First-principles data

With r²SCAN, we obtain for the (10-10) facet of hexagonal yttrium zinc gallium germanide (Y3ZnGa3Ge2) [P-62m, hexagonal] (film 18.3 angstroms in thickness) a surface energy of 1.02 J m-2.

With HSEsol, we obtain for the (110) surface of ZrTa2Nb3 [P4/mmm] (9.3 Å film) (remark: doubtful: it includes the strain energy of another functional's geometry) a surface energy of 2.27 J m-2.

Calculations on Si substituting for Ga (site 1 of 3) in Sr2Ir3PtGa4 [P-4m2] (1 in 16) with GGA-PBEsol yield a mean density of states in a window of roughly ±0.4 eV centred on E_F of 0.386 states/eV per atom.

Calculations on the (100) facet of orthorhombic intermetallic Ti3TaW4 [Cmm2, orthorhombic] (film 6.3 angstroms in thickness) with GGA-PBEsol yield a WF of 3.94 eV.

With LDA, we obtain for a neutral missing barium atom (VBa) in cubic BaSrZnWO6 [F-43m, cubic] (supercell of 40 atoms) (remark: doubtful: the moment doesn't fit the electron count, so bands are partly filled on this k-mesh) a M_tot per cell of 1.573 μ_B and a maximum local spin moment of 0.074 μ_B.

With optB86b-vdW, we obtain for antimony incorporated on the phosphorus sublattice (SbP) (site 3 of 3) in monoclinic gallium aluminum phosphide (Ga3Al2P5) [C2, monoclinic] (on 1 of 15 sublattice sites) (remark: doubtful: it includes the strain energy of another functional's geometry) an energy of substitution of 1.11 eV.

With r²SCAN, we obtain for the (110) facet of tetragonal nickel tantalum oxide (NiTaO4) [I41md, tetragonal] (film 4.6 angstroms in thickness) a surface energy of 1.07 J m-2.

With LDA, we obtain for Pb substituting for Ti in HfTi2N [Cmmm] (1 in 18) a mean density of states in a window of roughly ±0.4 eV centred on E_F of 0.628 states/eV per atom.

With GGA-PBEsol, we obtain for cadmium incorporated on the palladium sublattice (CdPd) in trigonal intermetallic Y3PdAg2 [P-3m1, trigonal] (on 1 of 6 sublattice sites) a mean density of states in a window of roughly ±0.4 eV centred on E_F of 0.719 states/eV per atom.

Calculations on a neutral missing carbon atom (VC) in tetragonal lanthanum cobalt carbide (LaCoC) [P42/mmc, tetragonal] (supercell of 24 atoms) with BEEF-vdW yield a spin polarization near the Fermi level of -16.23 %, a M_tot per cell of 3.286 μ_B and a maximum local spin moment of 1.101 μ_B.

Calculations on gallium incorporated on the aluminum sublattice (GaAl) (next to 4 Al, 4 Nb and 4 Ti) in tetragonal intermetallic Ti3NbMoAl3 [P4mm, tetragonal] (on 1 of 12 sublattice sites) with TASK yield a mean density of states in a window of roughly ±0.4 eV centred on E_F of 0.786 states/eV per atom.

Calculations on a neutral Se-on-Te antisite (site 1 of 2) in Hf5S5Se3Te2 [Cm] (30-atom cell) with HSE06+D3(BJ) yield a calculated largest energy gap near the Fermi level of 0.809 eV and a calculated ε(lowest unoccupied) − ε(highest occupied) of 0.809 eV.

With GGA-PBEsol, we obtain for iron incorporated on the manganese sublattice (FeMn) in orthorhombic HMnOCl [Cmc21, orthorhombic] (on 1 of 8 sublattice sites) a M_tot per cell of 1 μ_B and a maximum local spin moment of 4.219 μ_B.

With HSE, we obtain for the (110) facet of tetragonal intermetallic TiCo2Al3 [P4/mmm, tetragonal] (film 4.0 angstroms in thickness) a calculated band gap of 0.00 eV.

With r²SCAN, we obtain for a neutral hafnium-on-titanium antisite (HfTi) (site 2 of 2) in monoclinic hafnium titanium molybdenum carbide (HfTi3Mo4C8) [P2/m, monoclinic] (supercell of 32 atoms) a mean radial displacement of the defect's first coordination shell (positive outward) of 0.051 Å and a largest host-atom relaxation distance of 0.052 Å.

Calculations on tetragonal intermetallic Ti2Ni2Al [P4/mbm, tetragonal] with r²SCAN yield a lattice parameter a of 6.744 Å and a cell length c of 3.031 Å.